Task: estimate the r2SCAN on HSE06 geometries result for a Va_O-Va_O pair in A-lanthanum sesquioxide (charge -2, spin 1, on the O site with 6 La at a mean 2.73 Å and the O site with 4 La at a mean 2.39 Å, about Cs symmetry, nucleus: La with 5 O at 2.35 to 2.88 Å, 3.81 Å from the atom with the most spin, mean of 2 alike).
Answer: Voronoi spin population of the atom 0.167 electrons

Task: estimate the PBE0-D3(BJ)//ωB97X-D3(BJ) result for the reactant complex of the gas-phase reaction Si(CH3)3(NHSi(CH3)3) + Si(OH)(CH3)(OSiH3)2 → Si(CH3)(OSiH3)2(OSi(CH3)3) + Si(CH3)3(NH2) (singlet; second reactant: a molecular model of a silanol beside a methyl; surface modeled: a low-k organosilicate) (remark: not checked against measurements).
Answer: H_rel (298 K, separated reactants as zero) -46.8 kJ mol⁻¹

Q: What does RPBE//rev-vdW-DF2 give for the Langmuir–Hinshelwood step Al(CH3)3Cl* + WCl4* → Al(CH3)2Cl* + W(CH3)Cl4* on W(110) (remark: this method puts whole depositions too far uphill; a bond is so stretched that an adsorbate may be little more than its pieces)?
A: The ΔrE for separately adsorbed species is 0.04 eV.

Task: estimate the RPBE//rev-vdW-DF2 result for SiCl2CH2CHCH2* ⟶ SiClCH2CHCH2* + Cl* at the Ni-terminated (100) facet of δ-phase Ni2Si (lattice constants b < a < c) (remark: not checked against measurements).
Answer: ΔrE for separately adsorbed species 0.11 eV

Q: What does rev-vdW-DF2 give for solid Hf(C13H14)(OMe)(Me) (C13H14 has SMILES CC(C)(c1ccc[cH-]1)c1ccc[cH-]1) (hypothetical molecular crystal, P21/c, primitive cell containing 4 f.u., structure prototype: the Zr analog) (remark: this method missed its lab check on differences between like compounds; probably too high, as the crystal has no thermal expansion or disorder)?
A: The S_gas − S_solid at 298 K and 1 bar is 225 J/(mol K).

Task: estimate the r2SCAN molecular dynamics result for one impact of a neutral 25 eV Ar atom on clean Ge(100) surface with the p(2×2) buckled-dimer reconstruction (incident along the normal, on a line that passes 0.78 Å from Ge 3.0 Å below the top and 1.28 Å from Ge 4.4 Å below the top, slab at 0 K, depths below the host's highest atom, negative above it) (remark: one trajectory, not a mean).
Answer: increase in potential energy at t = 1.2 fs -0.03 eV, increase in potential energy at t = 7.1 fs -0.01 eV, increase in potential energy at t = 13 fs 0.15 eV, increase in potential energy at t = 19 fs 0.73 eV, increase in potential energy at t = 25 fs 2.48 eV and increase in potential energy at t = 31.5 fs 6.55 eV

Task: estimate the ωB97M-V/SMD//B3LYP-D4 result for the first intermediate in the aqueous cleavage of the Hf-O bond of Hf(OH)3-OSi(OH)3 (a cluster model of a silicate of Hf) by F⁻ (3 further explicit waters, etchant at 1 mol/L, a path on which the metal first binds the new group; at this point: with the bond whole and a new group other than water on the metal).
Answer: Wiberg bond index of the Hf–O bond to the leaving group 0.70, partial charge on the central Hf from IAO population analysis 1.73 e, IAO partial charge of the leaving oxygen atom -0.99 e and Wiberg bond index of the newly formed Hf–F bond 0.60

Q: What does scalar-relativistic r2SCAN give for the carbon–tantalum neutral-atom pair in isolation (state: lowest found, ratio: interaction energy / unscreened nuclear repulsion energy) (remark: not checked against measurements; lacks spin-orbit coupling, which matters here)?
A: The φ(r = 0.8 Å) is 0.0153, the φ(r = 0.9 Å) is 0.00985, the φ(r = 1 Å) is 0.00616, the φ(r = 1.1 Å) is 0.00362, the φ(r = 1.2 Å) is 0.00183 and the φ(r = 1.3 Å) is 0.000569.

Q: What does HSE06 on r2SCAN geometries give for an In atom (neighbours O at 2.06, 2.06, 2.21, 2.23 and 2.23 Å; nearest metal Zn at 3.14 Å; 5.02 Å from the defect) at an O vacancy (charge +1; the missing O was bonded to 2 Ga and 1 Zn; nearest metals Ga at 1.6 Å, Ga at 1.8 Å, Zn at 2.0 Å, Zn at 3.1 Å and Ga at 3.7 Å) in low-density amorphous structure of InGaZnO4 at 5.24 grams per cubic centimetre (remark: not checked against measurements; a learned potential made the glass; this method's Ga and In couplings were 30 to 70% too small in two measured radicals; the isotropic part lacks core polarization; this form is never the stable one in HSE06)?
A: The Fermi contact term for ¹¹⁵In is 38.3 MHz, the ¹¹⁵In hyperfine coupling tensor principal component (smallest in magnitude) is 35.9 MHz, the principal value of A(¹¹⁵In) with the second-largest magnitude is 36.2 MHz and the largest-magnitude principal value of the ¹¹⁵In hyperfine tensor is 42.8 MHz.

Q: What does DD-RSH-CAM give for the Mg_i defect in diamond (carbon) (remark: the carriers may be the host's own; a lower state may be missing; this method missed its lab check on levels)?
A: The ZPL energy for electron capture by the +2 charge state is 3.05 eV, the structural relaxation energy after a defect of charge +2 captures an electron is 1.35 eV, the mean phonon energy Eph for capture of an electron by the +2 charge state is 45 meV, the lower limit of the Huang-Rhys parameter for electron capture at q = +2 is 29.8, the classical electron capture barrier ΔEb (initial charge +2) is 0.53 eV and the vertical emission energy for radiative electron capture by the +2 state is 1.70 eV.

Q: What does HSE06 on r2SCAN geometries give for a Ga atom (neighbours O at 1.90, 1.92, 1.93 and 2.06 Å; nearest metal Ga at 2.79 Å; 1.58 Å from the defect) at an O vacancy (charge +1; the missing O was bonded to 1 In and 2 Ga; nearest metals Ga at 1.6 Å, Ga at 1.7 Å, In at 2.6 Å, Ga at 3.3 Å and In at 3.7 Å) in amorphous InGaO_x (In/Ga = 1/5) (remark: not checked against measurements; a learned potential made the glass; this method's Ga and In couplings were 30 to 70% too small in two measured radicals; the isotropic part lacks core polarization; this form is never the stable one in HSE06)?
A: The isotropic hyperfine coupling a_iso of gallium-69 is 719 MHz, the ⁶⁹Ga hyperfine tensor principal component with the smallest absolute value is 691 MHz, the intermediate-magnitude ⁶⁹Ga A-tensor principal component is 692 MHz and the principal ⁶⁹Ga hyperfine coupling constant of largest magnitude is 773 MHz.

Task: estimate the DFT (LDA) result for wurtzite ZnO containing 8.33 at.% calcium relative to total cations ((0001) layer biaxially strained by -1%, one Zn44Ca4O48 quasirandom cell, no configurational averaging) (remark: the same calculation in r2SCAN+rVV10 missed its lab check).
Answer: εxx^∞ (x ⊥ c) 4.71 and ε∞,∥ 4.82

Task: estimate the HSE06+D3(BJ) result for a Mo vacancy near the interface of h-BN on monolayer MoS2 (in monolayer MoS2, 3.1 Å from interface 2, coordinated by 6 S) (remark: one site in one model; the carrier is trapped on other atoms nearby).
Answer: total spin moment in charge state -3 1 μB, closest S–S distance across the vacancy at charge -3 2.02 angstrom and largest local magnetic moment by Hirshfeld analysis, on Mo, charge state -3 0.32 μB

Task: estimate the ωB97M-V//ωB97X-D3(BJ) result for the gas-phase ion-pair formation e⁻ + SiH(NHtBu) → Si(NHtBu)⁺ + H⁻ + e⁻ (remark: not checked against measurements).
Answer: 0 K thermochemical threshold energy 8.55 eV

Q: What does DD-PBE0 on r2SCAN geometries give for Ru interstitial in carbon-doped oxide (SiCOH) with CH3:Si = 2:3 (EF − E_VBM = Eg/2) (remark: not checked against measurements; the glass is a bond-switching model)?
A: The equilibrium charge state is 1 e.

Task: estimate the scalar-relativistic ωB97M-V result for the magnesium–potassium neutral-atom pair in isolation (lowest-energy electronic solution found, vs. two non-interacting atoms) (remark: not checked against measurements).
Answer: interatomic potential at 2.6 Å 1.073 eV, interatomic potential at 2.8 Å 0.628 eV, interatomic potential at 3 Å 0.338 eV, interatomic potential at 3.25 Å 0.126 eV and interatomic potential at 3.5 Å 0.017 eV